Computed values

According to r2SCAN+rVV10, HfGe₂N₄(0001) in P3̄m1 has an ionization potential of 6.59 eV.
According to r2SCAN+U, Mo₂BiLu₃O₁₂(013) in P2/c has an ionization potential of 6.00 eV.
At the r²SCAN level, Zr₈Pb₁₆Ba₉O₂₅Se₂S₁₄(001) in I4/mmm shows an ionization potential of 4.19 eV.
According to r2SCAN+U, nickel niobate(110) in P4₂/mnm has an ionization potential of 7.00 eV.